{"compound": "MoGeSi (100)", "space_group": "P4/nmm", "system": "t_film = 5.1 Å", "method": "PBEsol+DMFT", "maximum long-time d-shell magnetic moment in the paramagnetic phase [μB]": 0.212, "highest instantaneous on-site magnetic moment of the d electrons [μB]": 1.780}
{"compound": "Rh2SrB2N", "space_group": "I4/mmm", "system": "neutral boron antisite on the nitrogen site, 30-atom cell, μ_i = μ_i(pure element)", "method": "HSE06", "remark": "doubtful: it includes the strain energy of another functional's geometry", "ΔE_f [eV]": 3.11}
{"compound": "In2Al3P5", "space_group": "Cm", "system": "neutral Al vacancy (site 2 of 3), 30-atom cell, from the pure elements", "method": "r2SCAN", "ΔE_f [eV]": 5.31}
{"compound": "Pt7Rh3 (100)", "space_group": "C2/m", "system": "t_film = 20.6 Å", "method": "SOGGA", "work function φ [eV]": 4.94}
{"compound": "CdNi4Pr", "space_group": "F-43m", "system": "mercury dopant on a cadmium site, 1 of 4 replaced", "method": "PBEsol", "cell parameter a [Å]": 6.959, "avg. dopant–NN distance (16 neighbors) [Å]": 2.922, "relative variation of the volume per atom [%]": 0.176}
{"compound": "LuCuAs2", "space_group": "P4/nmm", "system": "Au substituting for Cu, 1 in 8", "method": "HSE06", "substitution energy [eV]": 0.57}
{"compound": "TiSiO4", "space_group": "I41md", "method": "rigid-ion Morse (force field)", "remark": "doubtful: the cell and its end members may not have kept one structure", "TiO2–SiO2 mixing energy (P42/mnm endmembers as reference) [meV/atom]": 55.86}
{"compound": "Mo4W2TaTi2", "space_group": "C2/m", "method": "HSE12s", "computed energy band gap [eV]": 0.00}
{"compound": "MgSiO3 post-perovskite", "system": "niobium dopant on a magnesium site, 1 of 12 replaced", "method": "r2SCAN+rVV10", "remark": "doubtful: it includes the strain energy of another functional's geometry", "substitution energy [eV]": 5.53}
{"compound": "Bi2GaBa7O2 (100)", "space_group": "I4/mmm", "system": "t_film = 7.9 Å", "method": "AM05", "DOS within ~0.2 eV of E_F [states/eV per atom]": 0.558}
{"compound": "BiMgRb (100)", "space_group": "P4/nmm", "system": "t_film = 12.4 Å", "method": "LDA", "EA [eV]": 3.34}
{"compound": "PdPt3Ni4Ge2Ti2", "space_group": "I4mm", "method": "PBEsol", "remark": "doubtful: the cell and its end members may not have kept one structure", "Pd2Ni2GeTi–Pt2Ni2GeTi mixing energy (P4mm endmembers as reference) [meV/atom]": -18.71}